Relaxed structures from a DFT study of interstitial As in GaAl3P4 (P-43m)

They can include metastable forms and reference structures, such as a clean host or a free molecule. Learned potentials proposed many of the starting structures, and made any amorphous part.

A periodic cell (Al36AsGa12P48, charge +3), relaxed in r2SCAN:
97
Lattice="5.4726 10.9453 5.4726 5.4726 5.4726 -10.9453 -5.4726 10.9453 -5.4726" pbc="T T T"
Al 2.742 16.425 -13.673
P 4.092 12.281 -12.275
P 1.355 15.061 -12.328
P 4.067 23.214 -12.327
Al 2.795 13.773 -10.992
Ga 0.063 16.527 -11.021
Al 2.763 19.191 -10.976
Al -2.719 13.675 -10.921
P -1.328 15.199 -9.668
P 4.129 9.562 -9.61
P 1.351 12.336 -9.553
P 4.135 15.075 -9.585
P 1.391 17.851 -9.605
P 4.117 20.534 -9.588
P 6.834 23.239 -9.571
Al 2.825 16.534 -8.283
Al 5.497 8.21 -8.234
Al 2.883 10.944 -8.198
Al -0.066 10.995 -8.158
Al 5.508 13.693 -8.233
As -0.011 13.95 -8.162
Al 5.494 19.174 -8.241
Al 2.732 21.884 -8.241
Al 5.48 24.636 -8.241
P 4.093 6.872 -6.893
P 1.353 9.578 -6.868
P 6.844 9.576 -6.871
P 6.854 15.048 -6.855
P 1.486 15.228 -6.868
P 6.881 20.51 -6.856
P 4.08 23.291 -6.876
P 4.136 12.349 -6.842
P 4.159 17.831 -6.84
P 1.376 20.545 -6.845
P -1.556 11.965 -6.678
Ga 5.456 21.892 -5.643
Ga 5.503 10.944 -5.488
Al -2.754 13.699 -5.471
Al 2.732 13.684 -5.5
Al 8.206 13.667 -5.49
Ga 5.472 16.385 -5.492
Ga 10.916 16.416 -5.466
Ga -0.013 16.476 -5.483
Al 2.684 19.105 -5.536
Al 8.22 19.131 -5.474
Al 2.795 8.162 -5.428
Ga -0.033 10.83 -5.231
P -1.342 15.043 -4.155
P 1.361 6.847 -4.112
P 4.109 9.6 -4.126
P -4.091 12.299 -4.124
P 1.373 12.319 -4.115
P 6.843 12.317 -4.113
P 4.096 15.038 -4.118
P 9.564 15.038 -4.113
P 6.865 17.739 -4.125
P 1.376 17.792 -4.096
P 4.114 20.518 -4.087
P -1.409 9.459 -4.001
Al -2.719 5.473 -2.754
Al 5.483 8.236 -2.75
Al -2.739 16.394 -2.774
Al -0.074 19.098 -2.751
Al 2.747 5.519 -2.727
Al 0.014 8.162 -2.667
Al 2.749 10.95 -2.738
Al 0.003 13.691 -2.747
Al 5.475 13.668 -2.741
Al 2.728 16.388 -2.747
Al 8.213 16.378 -2.73
Al 5.479 18.997 -2.747
Al 2.505 21.753 -2.702
P 1.396 4.102 -1.404
P 4.109 6.883 -1.383
P 1.375 9.589 -1.383
P -1.363 12.329 -1.39
P 4.103 12.321 -1.375
P 1.367 15.043 -1.377
P 6.849 15.031 -1.351
P 4.087 17.752 -1.358
P 1.249 20.404 -1.325
Ga 0.039 5.467 -0.003
Al 2.74 8.239 -0.007
Ga 5.461 10.949 -0.008
Ga 0.021 10.97 -0.029
Al 2.736 13.683 -0.008
Ga 0.001 16.415 -0.016
Ga 5.478 16.391 0.008
Al 2.716 19.115 0.008
P 1.389 6.848 1.347
P 4.105 9.585 1.365
P 1.378 12.32 1.36
P 6.845 12.309 1.377
P 4.109 15.04 1.366
Al 2.736 10.948 2.726
Al 5.469 13.68 2.735
P 4.104 12.315 4.093

A periodic cell (Al36AsGa12P48, atomic moments summing to 0.5 μB), relaxed in r2SCAN:
97
Lattice="5.4726 10.9453 5.4726 5.4726 5.4726 -10.9453 -5.4726 10.9453 -5.4726" pbc="T T T"
As 2.216 18.197 -14.18
Al 2.737 10.95 -13.677
Al 2.735 21.884 -13.68
Al 3.009 16.133 -13.403
P 1.348 14.983 -12.255
P 4.095 23.267 -12.32
Al 2.749 19.138 -10.956
Ga -0.001 10.967 -10.942
Al 2.735 13.654 -10.892
Ga 0.013 16.443 -10.945
P 4.019 9.68 -9.584
P 6.846 12.319 -9.569
P 4.115 15.039 -9.552
P -1.369 15.07 -9.589
P 1.385 17.795 -9.572
P 4.095 20.53 -9.584
P 1.324 12.343 -9.545
Al 2.734 5.484 -8.219
Al 0.004 8.223 -8.213
Al 5.388 8.341 -8.208
Al 2.685 11.007 -8.184
Al -0.029 13.71 -8.191
Al 5.467 13.666 -8.188
Al 2.745 16.418 -8.202
Al 5.471 19.174 -8.208
Al 2.736 21.898 -8.207
Al 5.477 24.604 -8.214
P 4.119 6.857 -6.872
P 1.356 9.598 -6.842
P 6.811 9.629 -6.795
P -1.404 12.328 -6.827
P 4.091 12.327 -6.818
P 6.835 15.045 -6.84
P 1.371 15.058 -6.84
P 4.108 17.803 -6.845
P 1.371 20.535 -6.844
P 6.836 20.54 -6.837
P 4.092 23.273 -6.84
Al -2.745 13.814 -5.565
Al 2.731 2.75 -5.467
Ga 0.006 5.495 -5.474
Al 2.753 8.241 -5.5
Ga -0.002 10.969 -5.458
Al 2.731 13.698 -5.462
Al 8.183 13.661 -5.468
Ga 5.469 16.422 -5.474
Ga 0.039 16.457 -5.477
Al 2.753 19.181 -5.478
Al 8.206 19.159 -5.484
Ga 5.468 10.991 -5.426
P 1.4 6.873 -4.148
P -1.315 9.512 -4.122
P 4.104 9.588 -4.098
P 1.37 12.324 -4.09
P 6.831 12.342 -4.064
P 9.546 15.008 -4.092
P -1.331 15.093 -4.131
P 4.099 15.062 -4.096
P 1.403 17.812 -4.117
P 6.843 17.797 -4.109
P 4.112 20.541 -4.104
Al 2.762 5.538 -2.789
Al 0.001 19.129 -2.762
Al 0.053 8.185 -2.736
Al 5.483 8.224 -2.741
Al 2.738 10.945 -2.726
Al -0.012 13.664 -2.72
Al 5.472 13.714 -2.716
Al 2.734 16.427 -2.736
Al 2.727 21.899 -2.743
P 1.361 4.215 -1.459
P -1.375 6.87 -1.376
P 4.126 6.856 -1.38
P 1.395 9.564 -1.352
P 4.096 12.333 -1.372
P 1.364 15.054 -1.378
P 6.849 15.073 -1.36
P 4.106 17.799 -1.379
P 1.379 20.479 -1.405
P -1.211 12.247 -1.21
Ga -0.008 5.504 -0.007
Al 2.759 8.193 0.001
Ga 5.466 10.955 -0.006
Al 2.739 13.701 0.001
Ga -0.006 16.418 -0.009
Al 2.731 19.132 0.002
Ga 0.109 10.906 0.11
P 0.668 1.781 0.653
P 4.108 9.574 1.364
P 1.397 12.349 1.398
P 6.834 12.322 1.369
P 4.108 15.071 1.365
P 1.367 17.779 1.365
Al 2.697 10.926 2.697
Al 5.463 13.688 2.731
P 4.007 12.3 4.005
Ga 5.3 10.772 5.297

A periodic cell (Al36AsGa12P48, charge +2, atomic moments summing to 0.6 μB), relaxed in r2SCAN:
97
Lattice="5.4726 10.9453 5.4726 5.4726 5.4726 -10.9453 -5.4726 10.9453 -5.4726" pbc="T T T"
Al 0.009 13.674 -13.676
Al 2.727 16.405 -13.688
P 1.365 15.049 -12.314
P 4.091 17.776 -12.318
Al 2.832 8.323 -10.969
Al 2.734 13.677 -10.959
Al 2.734 19.132 -10.951
Ga 0.001 10.976 -10.945
Al -2.73 13.672 -10.937
Ga -0.003 16.413 -10.949
P 4.161 9.62 -9.568
P 1.375 12.323 -9.573
P -1.368 15.048 -9.582
P 4.125 15.028 -9.583
P 1.379 17.769 -9.569
P 6.816 17.785 -9.579
P 4.093 20.57 -9.644
Al 5.476 13.528 -8.331
Al 5.532 19.299 -8.322
Al 2.769 5.411 -8.177
Al 5.482 8.194 -8.216
Al 2.721 10.926 -8.225
Al -2.753 10.967 -8.192
Al -0.012 13.676 -8.213
Al 2.728 16.361 -8.217
Al -0.004 19.132 -8.215
Al 2.746 21.878 -8.201
Al -0.023 8.323 -8.112
P 3.919 18.134 -7.023
P 6.942 14.83 -6.923
P 1.3 20.572 -6.856
P 4.095 6.844 -6.849
P 1.378 9.621 -6.785
P 6.843 9.553 -6.843
P -1.376 12.319 -6.838
P 4.098 12.265 -6.848
P 1.362 15.028 -6.821
P 9.559 17.788 -6.831
P 6.856 20.559 -6.843
P 4.098 23.26 -6.849
As 4.778 15.3 -6.173
Al 2.728 8.195 -5.463
Ga 5.469 10.896 -5.477
Al 2.615 13.53 -5.47
Al -2.747 13.673 -5.474
Ga -0.02 16.408 -5.482
Ga 5.47 17.477 -5.456
Ga -0.056 10.931 -5.449
Al 8.278 13.584 -5.41
Al 2.62 19.303 -5.414
P 1.363 6.829 -4.109
P -1.397 9.547 -4.103
P 4.103 9.554 -4.104
P -4.109 12.302 -4.11
P 6.843 12.267 -4.105
P -1.362 15.031 -4.113
P 9.584 15.04 -4.107
P 1.366 17.787 -4.129
P 4.104 20.559 -4.09
P 1.304 12.24 -4.049
P 4.025 14.833 -4.008
P 7.003 18.013 -3.942
Al -2.719 5.493 -2.754
Al 2.73 5.46 -2.747
Al 0 8.202 -2.747
Al 2.733 10.9 -2.729
Al 5.537 13.585 -2.671
Al -0.017 13.675 -2.726
Al -2.729 16.373 -2.741
Al 2.728 16.455 -2.745
Al 0.003 19.159 -2.742
P 1.371 4.073 -1.399
P -1.364 6.846 -1.378
P 4.102 6.83 -1.383
P 1.362 9.559 -1.363
P 4.067 12.299 -1.359
P 1.389 15.046 -1.398
P 6.84 15.038 -1.363
P -1.357 17.77 -1.407
P 4.116 17.787 -1.385
P 1.362 20.521 -1.376
Ga 0.024 5.457 -0.057
Al 2.748 8.201 -0.019
Ga -0.01 10.935 -0.021
Ga 5.43 10.966 0.029
Al 2.731 13.686 0.003
Ga 0.031 16.438 -0.043
Ga 5.47 16.412 0.001
Al 2.723 19.144 -0.013
Ga 0.002 21.886 -0.005
P 1.423 6.768 1.302
P 4.075 9.574 1.388
P 6.832 12.315 1.367
P 4.098 15.048 1.36
P 1.368 17.788 1.359
Al 2.728 10.981 2.728
Al 5.46 13.671 2.722

A periodic cell (Al36AsGa12P48, charge +4, atomic moments summing to 0.5 μB), relaxed in r2SCAN:
97
Lattice="5.4726 10.9453 5.4726 5.4726 5.4726 -10.9453 -5.4726 10.9453 -5.4726" pbc="T T T"
Al 2.792 16.393 -13.623
P 4.076 12.316 -12.318
P 1.37 15.036 -12.326
Al 2.753 13.695 -10.928
Al 2.801 19.103 -10.917
Ga 0.109 16.319 -10.836
P 4.05 9.584 -9.578
P 1.346 12.337 -9.598
P 6.856 12.331 -9.557
P -1.391 15.043 -9.579
P 4.112 15.06 -9.574
P 1.377 17.806 -9.56
P 4.105 20.529 -9.577
P 6.834 23.254 -9.575
Al 2.658 8.207 -8.202
As 5.649 8.206 -8.2
Al 2.713 11.101 -8.173
Al 0.009 13.708 -8.199
Al 5.48 13.708 -8.212
Al 2.746 16.409 -8.202
Al 5.475 19.144 -8.235
Al 0.004 19.153 -8.174
Al 2.733 21.874 -8.205
Al 5.471 24.596 -8.206
P -1.379 12.323 -6.872
P 6.815 20.547 -6.86
P 4.026 6.823 -6.817
P 1.347 9.582 -6.836
P 6.94 9.617 -6.811
P 4.129 12.346 -6.82
P 1.374 15.06 -6.838
P 6.864 15.053 -6.838
P 4.091 17.82 -6.849
P 1.364 20.531 -6.839
P 4.092 23.259 -6.849
Ga 5.354 16.318 -5.577
Al 8.178 19.121 -5.624
Ga 5.461 10.954 -5.459
Al -2.676 13.739 -5.496
Al 2.728 13.701 -5.466
Al 8.206 13.657 -5.48
Ga 0.021 16.439 -5.472
Ga 10.925 16.41 -5.482
Al 2.705 19.158 -5.472
Ga 5.455 21.902 -5.482
Al 2.732 24.601 -5.475
Ga -0.104 11.054 -5.365
Al 2.705 8.238 -5.309
P 1.342 6.815 -4.077
P -1.376 9.553 -4.095
P 4.129 9.593 -4.077
P -4.001 12.282 -4.144
P 1.395 12.315 -4.092
P 6.851 12.299 -4.109
P 4.095 15.046 -4.078
P 9.594 15.026 -4.118
P -1.327 15.053 -4.109
P 1.369 17.801 -4.092
P 6.817 17.786 -4.101
P 4.07 20.553 -4.129
Al 8.173 16.259 -2.76
Al -2.666 16.447 -2.785
Al 2.753 5.482 -2.72
Al 0.009 8.214 -2.706
Al 2.741 10.945 -2.705
Al 5.464 13.646 -2.744
Al 0.021 13.687 -2.725
Al 2.706 16.416 -2.734
Al -0.003 19.164 -2.732
Al 5.294 19.159 -2.735
Al 2.702 21.897 -2.74
P 1.372 4.09 -1.379
P 4.105 6.842 -1.361
P 1.377 9.572 -1.359
P -1.331 12.306 -1.364
P 4.101 12.317 -1.364
P 1.372 15.047 -1.362
P -1.36 17.79 -1.365
P 1.366 20.534 -1.356
P 6.811 15.018 -1.35
P 4.069 17.768 -1.343
Ga 0.114 5.583 -0.098
Al 2.758 8.223 0
Ga 0.029 10.939 0.015
Ga 5.466 10.946 -0.001
Al 2.738 13.682 -0.004
Ga 0.003 16.41 -0.005
Ga 5.457 16.407 0.005
Al 2.706 19.151 0.009
P 4.111 9.579 1.372
P 1.382 12.318 1.369
P 6.834 12.317 1.365
P 4.099 15.048 1.367
Al 2.737 10.94 2.712
Al 5.472 13.686 2.708
Al 2.735 16.413 2.713
P 4.123 12.302 4.078

A periodic cell (Al36AsGa12P48, charge -1), relaxed in r2SCAN:
97
Lattice="5.4726 10.9453 5.4726 5.4726 5.4726 -10.9453 -5.4726 10.9453 -5.4726" pbc="T T T"
Al 2.722 10.955 -13.663
Al 0.01 13.678 -13.633
P 1.405 15.139 -12.357
P 4.071 12.325 -12.283
P 4.099 23.271 -12.307
Al 2.738 19.136 -10.967
Ga 5.462 10.96 -10.935
Al -2.682 13.676 -10.933
Al 2.737 13.737 -10.923
Ga -0.003 16.43 -10.948
Ga 5.472 21.899 -10.937
As 0.517 12.671 -10.424
P 4.12 9.54 -9.588
P 6.83 12.329 -9.566
P 4.162 15.138 -9.615
P 1.369 17.796 -9.577
P 4.093 20.506 -9.603
P 6.839 23.27 -9.561
P -1.408 15.14 -9.538
P 2.135 12.773 -8.801
Al 5.461 19.099 -8.268
Al 2.659 21.854 -8.286
Al 2.751 5.465 -8.197
Al 5.491 8.2 -8.214
Al -2.718 10.955 -8.224
Al 8.2 10.956 -8.202
Al 0.023 13.74 -8.197
Al 5.44 13.688 -8.213
Al 2.729 16.409 -8.212
Al 2.913 10.809 -8.028
P 3.969 23.206 -6.979
P -1.34 12.324 -6.872
P 6.838 15.06 -6.855
P 4.093 17.782 -6.853
P 6.852 20.411 -6.918
P 4.1 6.861 -6.843
P 1.354 9.535 -6.824
P 6.845 9.578 -6.837
P 1.33 15.14 -6.775
P 1.344 20.508 -6.848
P 4.219 12.286 -6.724
Ga 5.235 21.573 -5.716
Ga 0.008 5.481 -5.461
Al -2.736 8.219 -5.457
Al 2.73 8.2 -5.45
Ga -5.462 10.957 -5.465
Ga 0.008 10.958 -5.483
Al -2.716 13.705 -5.513
Al 2.733 13.689 -5.5
Al 8.216 13.707 -5.473
Ga 5.463 16.413 -5.479
Al 2.68 19.099 -5.483
Al 8.209 19.123 -5.47
Ga 5.537 10.939 -5.406
Ga -0.022 16.477 -5.426
P 1.327 6.885 -4.084
P -1.372 9.603 -4.108
P 4.111 9.575 -4.096
P 1.376 12.328 -4.115
P -4.086 12.361 -4.145
P 6.843 12.361 -4.101
P -1.384 15.066 -4.102
P 4.094 15.058 -4.1
P 9.598 15.052 -4.093
P 1.337 17.807 -4.056
P 6.846 17.765 -4.1
P 4.03 20.415 -4.096
Al -2.727 11.015 -2.772
Al 0.012 13.71 -2.754
Al 0.016 2.746 -2.736
Al 2.701 5.541 -2.726
Al -0.042 8.23 -2.713
Al 5.455 8.19 -2.729
Al 2.74 10.953 -2.746
Al 5.477 13.707 -2.723
Al 2.736 16.43 -2.731
Al 5.473 19.121 -2.739
Al -0.005 19.186 -2.706
P 1.363 4.132 -1.372
P 1.369 9.592 -1.382
P -1.342 12.348 -1.397
P 4.106 12.326 -1.376
P 1.376 15.064 -1.366
P 4.099 17.789 -1.354
P 1.384 20.543 -1.361
P 4.074 6.876 -1.341
P 6.86 15.055 -1.345
Al 2.717 8.237 0.015
Ga 0.043 11.001 -0.019
Ga 5.479 10.958 -0.001
Al 2.766 13.713 -0.004
P 1.417 12.331 1.338
P 4.108 9.592 1.373
P 6.858 12.325 1.365
P 4.111 15.07 1.385
Al 2.742 10.955 2.735
P 4.116 12.318 4.098

A periodic cell (Al18AsGa6P24, charge -1), relaxed in r2SCAN with forces of up to 0.20 eV/Å left:
49
Lattice="-5.4726 -5.4726 5.4726 -5.4726 5.4726 5.4726 -5.4726 0 -10.9453" pbc="T T T"
Al -8.186 -0.061 -8.228
P -6.801 1.29 -6.885
Al -8.341 2.556 -5.663
Al -8.197 -2.729 -5.488
Ga -5.422 -0.066 -5.508
P -9.592 -4.029 -4.093
P -6.819 -1.379 -4.123
P -9.582 1.306 -4.116
P -4.025 1.254 -4.115
P -12.292 -1.348 -4.031
Al -10.904 2.798 -2.834
Al -10.942 -2.71 -2.707
Al -8.201 -0.056 -2.744
Al -2.672 -0.066 -2.734
Al -13.688 0.016 -2.71
Al -5.229 2.406 -2.478
P -12.291 1.498 -1.482
P -9.509 4.114 -1.464
P -4.08 -1.393 -1.366
P -6.848 -4.025 -1.328
P -9.57 -1.38 -1.336
P -6.846 1.239 -1.3
Ga -10.933 0.094 -0.11
Al -8.163 2.784 -0.064
Ga -16.355 0.007 -0.022
Al -8.201 -2.708 0.067
Ga -5.46 -0.091 0.055
P -13.011 -0.961 0.566
P -9.529 1.46 1.311
P -6.812 4.099 1.307
P -6.856 -1.377 1.446
P -4.089 1.318 1.389
As -11.391 -1.028 2.219
Al -13.612 0.04 2.677
Al -8.305 -0.027 2.734
Al -10.929 2.737 2.729
Al -5.538 2.683 2.663
Al -5.472 -2.752 2.757
P -4.195 4.048 3.984
P -6.819 -4.123 4.115
P -4.105 -1.377 4.102
P -6.878 1.337 4.082
P -9.444 -1.451 4.269
Ga -10.917 0.015 5.453
Ga -5.501 -0.029 5.46
Al -8.19 2.718 5.468
Al -8.106 -2.791 5.592
P -6.812 4.12 6.769
P -9.568 1.385 6.851

A periodic cell (Al18AsGa6P24, charge -1), relaxed in r2SCAN with forces of up to 0.17 eV/Å left:
49
Lattice="-5.4726 -5.4726 5.4726 -5.4726 5.4726 5.4726 -5.4726 0 -10.9453" pbc="T T T"
P -6.821 1.384 -6.934
P -9.537 -1.322 -6.847
Al -8.124 2.791 -5.569
Ga -5.506 -0.022 -5.545
Ga -10.825 0.18 -5.49
Al -8.218 -2.714 -5.448
P -9.506 -4.199 -4.13
P -6.84 -1.371 -4.114
P -4.143 1.287 -4.139
P -9.423 1.504 -4.138
P -11.905 -0.656 -3.583
Al -2.834 -0.205 -2.866
Al -10.92 -2.746 -2.847
Al -8.222 -0.022 -2.774
Al -10.946 2.715 -2.78
Al -5.525 2.67 -2.801
P -4.18 -1.459 -1.384
P -9.521 -1.434 -1.384
P -6.861 1.299 -1.396
P -9.581 4.07 -1.405
P -12.314 1.438 -1.32
Ga -10.906 -0.021 -0.065
Al -8.239 2.661 -0.065
Al -8.228 -2.805 0.012
Ga -5.596 -0.145 0
P -12.261 -1.379 1.302
P -6.87 3.99 1.283
P -6.925 -1.463 1.421
P -4.264 1.206 1.361
P -9.581 1.335 1.354
Al -13.642 -0.081 2.692
Al -8.251 -0.054 2.75
Al -2.709 -0.009 2.679
Al -10.995 2.67 2.706
Al -5.528 2.681 2.705
Al -5.578 -2.733 2.896
P -6.95 -4.371 3.921
P -9.7 -1.406 4.042
P -4.123 4.058 4.033
P -12.345 1.311 4.093
P -6.893 1.349 4.103
Al -8.587 -3.111 5.194
Ga -5.493 5.426 5.431
Ga -10.987 -0.027 5.487
Al -8.264 2.698 5.483
As -6.544 -2.412 5.89
P -6.855 4.064 6.8
P -9.693 1.419 6.869
Al -8.334 0.153 8.283

A periodic cell (Al18AsGa6P24, charge +1), relaxed in r2SCAN:
49
Lattice="-5.4726 -5.4726 5.4726 -5.4726 5.4726 5.4726 -5.4726 0 -10.9453" pbc="T T T"
P -6.804 1.292 -6.935
P -9.569 4.05 -6.824
Al -8.194 -2.583 -5.618
Ga -5.425 0.001 -5.516
Al -8.211 2.569 -5.545
Ga -10.928 5.436 -5.462
P -9.792 -3.689 -4.335
P -6.811 -1.365 -4.136
P -9.601 1.25 -4.137
P -4.036 1.314 -4.127
P -12.287 4.05 -4.096
As -8.808 4.332 -3.301
Al -8.252 -4.433 -2.834
Al -11.081 -2.593 -2.724
Al -5.387 -2.647 -2.737
Al -8.219 -0.043 -2.747
Al -2.674 -0.015 -2.74
Al -11.014 2.561 -2.741
Al -5.397 2.587 -2.685
P -4.038 -1.338 -1.354
P -6.831 1.282 -1.363
P -6.726 -3.916 -1.26
P -9.615 -1.362 -1.343
P -12.418 1.292 -1.344
P -9.664 3.779 -1.213
Ga -10.991 0.01 0.041
Ga -5.449 -0.035 0.016
Al -8.221 -2.653 0.069
Al -8.14 2.585 0.085
P -12.184 -1.669 1.288
P -4.104 1.377 1.339
P -6.845 -1.334 1.408
P -9.604 1.323 1.429
P -6.827 4.059 1.366
Al -2.729 -0.007 2.635
Al -5.489 -2.75 2.717
Al -5.465 2.703 2.746
Al -8.221 -0.016 2.777
P -4.12 -1.308 3.982
P -6.822 -4.115 4.102
P -9.586 -1.411 4.089
P -6.855 1.357 4.099
Ga -5.505 -0.054 5.426
Al -8.213 -2.757 5.455
Ga -10.942 -0.071 5.466
Al -8.197 2.713 5.472
P -6.945 -1.312 6.814
P -9.619 1.363 6.812
Al -8.31 -0.014 8.199

A periodic cell (Al36AsGa12P48, charge +3), relaxed in r2SCAN:
97
Lattice="5.4726 10.9453 5.4726 5.4726 5.4726 -10.9453 -5.4726 10.9453 -5.4726" pbc="T T T"
Ga 0.005 16.434 -16.37
Al 0.004 13.655 -13.66
P 4.09 12.3 -12.286
P 1.385 15.03 -12.307
P 4.114 23.253 -12.296
Al 2.751 13.681 -10.912
Al 2.813 19.089 -10.892
Ga 5.483 21.882 -10.933
Ga 0.114 16.335 -10.842
P 3.807 9.754 -9.702
P 1.273 12.4 -9.591
P 4.123 15.036 -9.554
P -1.41 15.077 -9.574
P 4.102 20.528 -9.568
P 6.84 23.257 -9.559
P 6.855 12.304 -9.527
P 1.396 17.784 -9.533
P 6.868 17.781 -9.548
As 5.697 8.193 -8.261
Al 2.767 8.263 -8.228
Al -2.764 10.952 -8.188
Al 2.626 11.146 -8.205
Al -0.037 13.74 -8.186
Al 5.483 13.682 -8.184
Al 2.756 16.382 -8.178
Al 0.011 19.137 -8.163
Al 5.451 19.137 -8.238
Al 2.72 21.869 -8.198
P 6.763 20.558 -6.909
P 4.072 6.833 -6.812
P 1.366 9.569 -6.821
P 6.966 9.551 -6.787
P -1.368 12.316 -6.847
P 4.11 12.313 -6.826
P 1.372 15.044 -6.818
P 6.865 15.046 -6.819
P 4.098 17.8 -6.83
P 9.59 17.794 -6.813
P 1.367 20.515 -6.818
P 4.082 23.256 -6.845
Al 8.118 19.181 -5.642
Ga 5.468 10.911 -5.481
Al -2.669 13.706 -5.458
Al 2.738 13.677 -5.458
Al 8.212 13.655 -5.46
Ga 5.391 16.335 -5.534
Al 2.723 19.149 -5.452
Ga 5.447 21.903 -5.474
Al 2.729 24.605 -5.462
Ga -0.079 11.021 -5.364
Ga 0.032 16.427 -5.447
Al 2.727 8.207 -5.31
P 1.351 6.806 -4.056
P -1.337 9.514 -4.083
P 4.132 9.578 -4.064
P -3.905 12.21 -4.091
P 1.399 12.302 -4.076
P 6.838 12.282 -4.115
P -1.316 15.041 -4.086
P 4.1 15.037 -4.074
P 9.595 15.028 -4.094
P 1.375 17.799 -4.07
P 6.842 17.8 -4.077
P 4.079 20.547 -4.1
Al 0.008 2.735 -2.72
Al -2.73 5.472 -2.744
Al 2.74 5.475 -2.681
Al 0.021 8.185 -2.678
Al -2.621 10.868 -2.655
Al 2.744 10.928 -2.69
Al 5.465 13.636 -2.737
Al 0.028 13.67 -2.704
Al 8.195 16.282 -2.724
Al -2.673 16.414 -2.747
Al 2.716 16.404 -2.72
Al 0.004 19.161 -2.705
Al 5.333 19.154 -2.713
P 1.377 4.077 -1.326
P 4.115 6.833 -1.334
P 1.392 9.549 -1.331
P -1.307 12.285 -1.33
P 4.101 12.309 -1.348
P 1.379 15.037 -1.342
P 6.81 15.015 -1.345
P 4.071 17.768 -1.334
P 1.36 20.545 -1.33
Ga 0.068 5.519 -0.013
Al 2.76 8.196 0.04
Ga 0.048 10.919 0.045
Ga 5.472 10.941 0.016
Al 2.748 13.677 0.025
Ga 5.462 16.406 0.018
Al 2.71 19.152 0.021
P 4.117 9.576 1.396
P 6.836 12.317 1.386
P 4.117 15.044 1.391
Al 2.757 10.941 2.756

A periodic cell (Al36AsGa12P48, atomic moments summing to 0.5 μB), relaxed in r2SCAN:
97
Lattice="5.4726 10.9453 5.4726 5.4726 5.4726 -10.9453 -5.4726 10.9453 -5.4726" pbc="T T T"
P 1.353 17.806 -15.047
Al 2.734 10.943 -13.679
P 4.095 12.327 -12.32
P 1.363 15.054 -12.325
Al 2.732 13.694 -10.95
Ga 5.468 5.486 -10.942
Al 2.737 8.228 -10.927
Ga 5.461 10.964 -10.943
Ga -0.001 16.417 -10.946
Al 2.791 19.094 -10.92
Ga 5.482 21.887 -10.934
P 4.132 15.146 -9.685
P 4.102 9.609 -9.552
P 1.274 12.327 -9.647
P -1.395 15.066 -9.59
P 1.383 17.762 -9.565
P 4.119 20.51 -9.566
P 6.842 23.264 -9.568
Al 5.63 13.864 -8.388
Al 2.617 10.955 -8.296
Al 2.728 5.481 -8.208
Al 5.458 8.215 -8.189
Al -0.037 13.699 -8.216
Al 2.748 16.395 -8.21
Al 5.49 19.138 -8.209
Al 2.776 21.871 -8.17
Al 5.468 24.633 -8.212
Al 0.052 19.034 -8.088
P 3.699 13.007 -7.511
P 1.319 9.544 -6.858
P 6.949 9.493 -6.855
P 4.093 6.848 -6.833
P -1.39 12.323 -6.848
P 1.262 15.133 -6.841
P 6.894 15.081 -6.834
P 4.104 17.783 -6.847
P 9.582 17.82 -6.832
P 1.39 20.51 -6.815
P 6.84 20.518 -6.843
P 4.092 23.281 -6.843
As 3.74 11.403 -5.956
Al 2.746 8.22 -5.455
Ga -0.012 10.956 -5.479
Al -2.754 13.689 -5.479
Al 8.238 13.676 -5.478
Al 2.61 13.773 -5.492
Ga 5.475 16.419 -5.482
Al 2.743 19.136 -5.455
Ga 5.427 21.878 -5.51
Ga -0.067 16.442 -5.436
Ga 5.806 10.643 -5.207
P 1.354 6.85 -4.113
P -1.384 9.58 -4.121
P 1.323 12.341 -4.078
P -1.397 15.048 -4.097
P 4.099 15.03 -4.14
P 9.572 15.061 -4.103
P 1.359 17.782 -4.095
P 6.836 17.79 -4.105
P 4.092 20.519 -4.102
P 6.925 12.321 -4.046
P 4.159 9.404 -3.93
Al -2.753 10.943 -2.754
Al 2.755 10.933 -2.761
Al 5.459 13.667 -2.751
Al 2.723 16.388 -2.753
Al -0.001 2.75 -2.741
Al 2.711 5.475 -2.742
Al -0.011 8.219 -2.748
Al -0.041 13.7 -2.727
Al -2.713 16.429 -2.722
Al 5.433 19.125 -2.739
Al 0.011 19.165 -2.734
Al 2.727 21.895 -2.743
P 1.35 4.117 -1.367
P 1.375 9.582 -1.394
P -1.374 12.308 -1.4
P 4.102 12.309 -1.382
P 1.359 15.044 -1.368
P 6.823 15.052 -1.388
P -1.348 17.791 -1.367
P 4.068 17.763 -1.38
P 1.364 20.537 -1.365
P 4.056 6.815 -1.33
Ga 0.028 10.999 -0.073
Al 2.742 8.235 -0.01
Ga 5.477 10.947 -0.004
Al 2.745 13.686 -0.01
Al 8.187 13.693 -0.007
Ga 5.464 16.422 -0.008
Al 2.724 19.149 -0.008
P 1.409 6.836 1.351
P 4.111 9.588 1.373
P 1.387 12.32 1.354
P 6.834 12.323 1.366
P 4.101 15.057 1.363
Al 2.767 10.979 2.737
